Simulation summary

* tetragonal Ta4FeP (tantalum iron phosphide) [P4/mcc], (001)-plane biaxial strain: +2.4%: DFT (LDA) average DOS within approximately ±0.4 eV of the Fermi level 0.907 states/eV per atom
* monoclinic Fe-Zn-Ga compound FeZn6Ga6 [C2/m]: DFT-PBEsol average DOS within approximately ±0.4 eV of the Fermi level 0.442 states/eV per atom, spin polarization near the Fermi level -16.22 %, largest single-site spin moment (m_max) 0.738 μB
* orthorhombic Y4PbPTe2 [Imma]: BEEF-vdW average DOS within approximately ±0.4 eV of the Fermi level 0.306 states/eV per atom
* tetragonal Mg-Sc-Hf-Zr compound Mg4Sc6HfZr [I4/mmm], (001)-plane biaxial strain: +2%: HLE17 average DOS within approximately ±0.4 eV of the Fermi level 1.284 states/eV per atom
* monoclinic ordered Zr0.5Ti0.5N [C2], (010)-plane biaxial strain: -4.5%: DFT-PBEsol average DOS within approximately ±0.4 eV of the Fermi level 0.357 states/eV per atom, energy difference ΔE with respect to the unstrained lattice 81.56 meV per atom, avg. in-plane stress (+ = tension) -29.42 GPa
* triclinic Ni-Pt-Ag compound NiPtAg12 [P-1]: N12 average DOS within approximately ±0.4 eV of the Fermi level 0.431 states/eV per atom
* rhombohedral Al3B4N4P3 [R3m]: MS-B86bl average DOS within approximately ±0.4 eV of the Fermi level 0.086 states/eV per atom
* orthorhombic Ni6Pd2Sn3Sb (nickel palladium tin antimonide) [Pmm2], +0.5% uniaxial deformation along [001]: DFT (LDA) average DOS within approximately ±0.4 eV of the Fermi level 0.656 states/eV per atom
* hexagonal NdRh6Ge4 (neodymium rhodium germanide) [P-6m2], under 16 GPa: DFT-r2SCAN average DOS within approximately ±0.4 eV of the Fermi level 0.356 states/eV per atom
* rhombohedral Cs4CrSiBr12 [R-3m]: TM average DOS within approximately ±0.4 eV of the Fermi level 0.909 states/eV per atom, spin polarization near the Fermi level 24.24 %, largest single-site spin moment (m_max) 2.504 μB
* Y3Pt4As4 [Immm]: HSEsol average DOS within approximately ±0.4 eV of the Fermi level 0.263 states/eV per atom
* tetragonal ordered InAs0.5P0.5 [P4/mmm]: DFT-r2SCAN average DOS within approximately ±0.4 eV of the Fermi level 0.437 states/eV per atom, relative energy E_rel (reference: P4/nmm ordering) 5.399 meV per atom